The reaction O-H* + Mo(C6H6)2 → O-Mo(C6H6)(C6H6·H)* on non-crystalline HfO2 with 6.7 surface OH groups per square nanometer (1.19 nm² cell) was studied in ωB97M-V//r²SCAN+rVV10 (remark: not checked against measurements; a structure isn't fully relaxed; one patch of a glass that a learned potential made), where its reaction energy (from the separated reactants to the adsorbed products) equals 0.10 eV. the reaction Ni(Cp)* + H* → Ni* + CpH* on Ni/Si-terminated NiSi(111) was studied in RPBE//rev-vdW-DF2 (remark: this method puts whole depositions too far uphill), where its reaction energy (each species adsorbed separately) equals 0.30 eV. Within r²SCAN+rVV10//rev-vdW-DF2, Ir(CH2CHCH2)3* dissociation to Ir(CH2CHCH2)2(CH2CHCH)* + H* at the (211) surface of iridium (remark: this method puts whole depositions too far uphill) is found to have a reaction energy (each species adsorbed separately) of -0.82 eV. Within r²SCAN+rVV10//rev-vdW-DF2, the reaction Ti(CH3)2Cp2* → Ti(CH2)(CH3)Cp2* + H* on Si-terminated C49-TiSi2(021) (axes a < c < b) (remark: this method puts whole depositions too far uphill) is found to have a reaction energy (each species adsorbed separately) of -0.49 eV. Within optB88-vdW//rev-vdW-DF2, the reaction TaCl5* + H* → TaCl4* + HCl* on Si-terminated TaSi2(10-12) (remark: this method puts whole depositions too far uphill) is found to have a reaction energy (each species adsorbed separately) of 1.04 eV. The reaction O-H* + Mo(NtBu)2(NMe2)2 → O-Mo(NtBu)(NHtBu)(NMe2)2* (Mo(NtBu)2(NMe2)2 = bis(tert-butylimido)bis(dimethylamido)molybdenum) on monoclinic ZrO2(-111), hydroxylated (4.5 bridging OH per nm²) (1.33 nm² cell) was studied in rev-vdW-DF2//r²SCAN+rVV10 (remark: not checked against measurements; the product is barely a minimum), where its reaction energy (from the separated reactants to the adsorbed products) equals -1.40 eV. the splitting of cyclo[CH(O)CH2CH2CHCHCH] into cyclohexa-1,3-diene and atomic oxygen on ruthenium (10-11) (all species adsorbed) (chd: 1,3-cyclohexadiene) was studied in r²SCAN+rVV10//rev-vdW-DF2 (remark: not checked against measurements), where its reaction energy (each species adsorbed separately) equals -1.07 eV. Within optB88-vdW//r²SCAN+rVV10, the reaction Ru(tmm)(CO)3 → Ru(tmm)(CO)3* (between the inhibitors; Ru(tmm)(CO)3 = tricarbonyl(trimethylenemethane)ruthenium) at a full inhibitor layer of ethanol (bound by EtOH → C2H5O* + ½ H2; 5.9 per nm²), less one molecule per cell, on clean Mo(110) (1.54 nm² cell) (remark: not checked against measurements; the inhibitors move aside, over an unknown barrier; the reference layer relaxed to a lower form) is found to have a reaction energy (from the separated reactants to the adsorbed products) of -3.19 eV. The reaction [C4H11O3Si]* + Ru(tmm)(CO)3 → [C4H11O3Si]Ru(tmm)(CO)2* + CO (Ru(tmm)(CO)3 = tricarbonyl(trimethylenemethane)ruthenium) at a full inhibitor layer of butyltrihydroxysilane (bound by Si(nBu)(OH)3 → SiC4H11O3* + H*; 2.8 per nm²) on methylated a-SiO2 (SiOCH model) with 2.8 Si-CH3 and 1.4 OH per nm² (1.45 nm² cell) was studied in rev-vdW-DF2//r²SCAN+rVV10 (remark: not checked against measurements; one patch of a glass that a learned potential made; the slab may have a lower form), where its reaction energy (from the separated reactants to the adsorbed products) equals 0.89 eV and its reaction energy (from the separated reactants to the separated products) equals 1.03 eV. Within HSE06-D3(BJ)//r²SCAN+rVV10, the reaction N-H* + Hf(NEtMe)4 → N-Hf(NEtMe)3* + HNEtMe (Hf(NEtMe)4 = tetrakis(ethylmethylamido)hafnium) at a full inhibitor layer of acetylacetone (enol) (bound by Hacac + NH2* → C5H7O2* + NH3; 3.4 per nm²), less one molecule per cell, on a-Si3N4 with an areal density of 4.3 per nm² for NH2 and 4.3 per nm² for NH (1.16 nm² cell) (remark: not checked against measurements; its edge-sharing tetrahedra may be unusually reactive; one patch of a glass that a learned potential made; the slab has a lower form) is found to have a reaction energy (from the separated reactants to the adsorbed products) of 1.70 eV and a reaction energy (from the separated reactants to the separated products) of 1.19 eV. the reaction TiCl4* + SiCl3* → TiCl3* + SiCl4* on Si-terminated TiSi(210) (axes b < c < a) was studied in optB88-vdW//rev-vdW-DF2 (remark: this method puts whole depositions too far uphill), where its reaction energy (each species adsorbed separately) equals 1.57 eV. The reaction [C6H6N]* + MoCl5 → Cl* + [C6H6N]MoCl4 at a full inhibitor layer of aniline (bound by aniline + OH* → C6H6N* + H2O; 2.7 per nm²) on non-crystalline TiO2 with 4.1 surface OH groups per square nanometer (1.46 nm² cell) was studied in rev-vdW-DF2//r²SCAN+rVV10 (remark: not checked against measurements; one patch of a glass that a learned potential made), where its reaction energy (from the separated reactants to the separated products) equals -0.62 eV. The reaction BuCHCH2 → C6H11* + H* (by C-H scission, with the H going to the surface's N; BuCHCH2 = 1-hexene) on bare TiN(100) (1.16 nm² cell) was studied in optB88-vdW//r²SCAN+rVV10 (remark: not checked against measurements), where its reaction energy (from the separated reactants to the adsorbed products) equals 0.14 eV. Within rev-vdW-DF2, the reaction Al(CH3)3Cl* → Al(CH3)2Cl* + CH3* on Rh(211) (remark: this method puts whole depositions too far uphill; a pose with a barely broken bond is lower) is found to have a reaction energy (each species adsorbed separately) of -1.68 eV. CH3N(CH)CH3* dissociation to CH3N(C)CH3* + H* at the (110) surface of tungsten was studied in rev-vdW-DF2 (remark: not checked against measurements), where its reaction energy (each species adsorbed separately) equals -0.59 eV. The reaction O-H* + Hf(NMe2)4 → O-Hf(NMe2)3* + HNMe2 (Hf(NMe2)4 = tetrakis(dimethylamido)hafnium) at a full inhibitor layer of acetylacetone (enol) (bound by Hacac + OH* → C5H7O2* + H2O; 3.1 per nm²) on non-crystalline Ta2O5 with 4.7 surface OH groups per square nanometer (1.27 nm² cell) was studied in r²SCAN+rVV10 (remark: not checked against measurements; one patch of a glass that a learned potential made; the separated products may be too high; the slab has a lower form), where its reaction energy (from the separated reactants to the separated products) equals -1.83 eV. CCCC* dissociation into CCC* and C* on the Si-terminated NbSi2(10-12) surface was studied in optB88-vdW//rev-vdW-DF2 (remark: not checked against measurements; the surface itself rearranges), where its reaction energy (each species adsorbed separately) equals 0.36 eV. Within rev-vdW-DF2//r²SCAN+rVV10, the reaction O-H* + SiMe3(NMe2) → O-SiMe3* + HNMe2 (first ligand exchange) on OH-terminated α-Al2O3(0001) with a bridging-OH coverage of 15.3 per nm² (1.37 nm² cell) (remark: not checked against measurements; the by-product is still bonded) is found to have a reaction energy (from the separated reactants to the adsorbed products, before desorption) of 1.28 eV. The reaction Si2H5* → SiH2* + SiH3* (decomposition of an adsorbed fragment; the group's SiH3 moves to a surface Si atom that is three or more bonds from its site, and its Si atom bonds to a surface Si atom that is two bonds from its site) at the two atoms of one dimer (Si-Si2H5 and Si-H) on otherwise clean Si(001)-2×1 (2.36 nm² cell) was studied in RPBE//r²SCAN+rVV10 (remark: not checked against measurements; a state with two lone dangling bonds may have a lower, spin-polarized form; other bonds change too), where its reaction energy equals -0.35 eV. The reaction SiH4(g) → SiH3* + H* (dissociative adsorption) at the two atoms of one dimer (bare Ge and bare Ge) on otherwise Cl-covered Ge(001)-2×1 (2.56 nm² cell) was studied in HSE06-D3(BJ)//r²SCAN+rVV10 (remark: not checked against measurements), where its reaction energy (from the separated reactants to the product) equals -1.84 eV. Within rev-vdW-DF2, the reaction Ta(CH3CH(CH2)CH3)Br4* → TaBr4* + CH3CH(CH2)CH3* on Al-terminated Al3Ta(110) (remark: this method puts whole depositions too far uphill) is found to have a reaction energy (each species adsorbed separately) of -1.17 eV. Within rev-vdW-DF2, (C5H5)Al(N(CH3)2)(a) → Al(N(CH3)2)(a) + C5H5(a) over Al/Rh-terminated RhAl(110) (remark: this method puts whole depositions too far uphill) is found to have a reaction energy (each species adsorbed separately) of -0.19 eV. The reaction Si-O + H2 → Si-H + H-O of one molecule with one Si-O bond in amorphous Si2N2O (at one 1.65 Å bond picked as typical, with the attacked Si bonded to 1 O and 3 N, and the leaving O to 2 Si at an angle of 115° to the bond) was studied in rev-vdW-DF2 on r²SCAN+rVV10 geometries (remark: the same calculation in r2SCAN+rVV10 missed its lab check on reaction energies; a learned potential made the glass; other bonds change too), where its reaction energy (from the free gas and the empty glass, negative if favourable) equals 2.12 eV. the reaction CH2CC* → CHCC* + H* on Sc/Si-terminated ScSi(010) (axes c < a < b) was studied in RPBE//rev-vdW-DF2 (remark: not checked against measurements; the program warned about an electronic state), where its reaction energy (each species adsorbed separately) equals 0.29 eV.